Calculated properties

formula	system	method	minimum center–ligand bond length r(In–C) [angstrom]	center-to-ligand d_max(In–C) [angstrom]	C–In–C angle [°]
gaseous InMe(iPr)⁺	singlet, cation of: isopropyl(methyl)indium	ωB97X-D3(BJ)	2.088	2.120	179